Computed values

HgScHo (space group No. 62); DFT (PBEsol) (remark: 4f moments left out); magnetization M: 0.00 μB per atom
TiPb2O4 (space group No. 135); r2SCANh; formation energy per atom: -2.16 eV/atom